First-principles data

crystal  symmetry  theory  result
CuMnGaSe3  #8  r2SCAN+DMFT at 600 K  percentage of magnetic-ion-derived states at the poorer edge of the DMFT gap E_g, reported as 0 if E_g is zero or set by a wide band 0.00 %
Li4B2O5  #15  HSE06  theoretical E_g^dir 6.91 eV